formula  functional  remark  reaction energy (each species adsorbed separately) [eV]
the reaction CH3CHOH* → CH2CHOH* + H* on Ru(0001)  RPBE//rev-vdW-DF2  not checked against measurements  -0.20